Task: estimate the PBEsol result for GeSi2 (No. 164) ((0001) biaxial strain, ε = +3%).
Answer: lowest optical phonon frequency at Γ (imaginary shown as negative) 69.46 cm⁻¹, average lattice thermal conductivity at 300 K 57.16 W/m·K, κ_lat ⊥ c at 300 K 63.21 W/m·K and directionally averaged lattice thermal conductivity at 300 K without isotope scattering 64.31 W/m·K

Q: What does rVV10 give for HfZr2S2Se4 (No. 156)?
A: The theoretical min. direct gap is 0.891 eV.

Q: What does PBEsol give for CsRb2P (Fm-3m) (remark: doubtful)?
A: The average ε∞ is 7.505 and the directionally averaged long-wavelength refractive index is 2.740.

Task: estimate the vdW-DF3-opt2 result for Ni3Bi (Fmmm).
Answer: volume 13.7 Å³/atom

Task: estimate the r²SCAN result for MgCdHg2Te4 (No. 111).
Answer: CBM effective mass 0.07 m₀

Q: What does SevenNet-l3i5 (machine-learned potential) give for AgRhS2 (R-3m)?
A: The compression modulus is 79 GPa.

Q: What does r²SCAN give for HfMoC2 (No. 194)?
A: The density is 11.08 g cm⁻³, the ⟨dNN⟩ is 2.222 Å, the lattice parameter a is 3.125 Å, the lattice parameter c is 10.58 Å and the mean bond length between the Hf site and its 6 nearest neighbours is 2.268 Å.

Q: What does SCAN give for SrLaAuGa (F-43m)?
A: The volume is 27.0 Å³/atom.

Task: estimate the PBEsol result for MnZn4 (No. 229) (remark: not the ground state).
Answer: volume 17.9 Å³/atom

Task: estimate the rVV10 result for Nb4S3Se5 (No. 156).
Answer: formation energy -0.93 eV per atom

Task: estimate the HSE06 result for Cs3CdH5 (No. 140).
Answer: theoretical min. direct gap 3.645 eV

Q: What does r²SCAN+D3(BJ) give for infinite-layer CaCuO2?
A: The volume is 11.4 Å³/atom.

Q: What does EAM (force field) give for 4H-Au (No. 194) (relaxed from P63/mmc)?
A: The energy relative to fcc is 4.78 meV atom⁻¹.

Q: What does HSE06 give for MgCu2SiSe4 (Pmn21)?
A: The theoretical band gap Eg is 2.11 eV.

Q: What does WC give for WNb2C3 (No. 38)?
A: The theoretical band gap Eg is 0.00 eV.

Task: estimate the PBEsol result for HfZr2PbO8 (No. 121).
Answer: volume 11.5 Å³/atom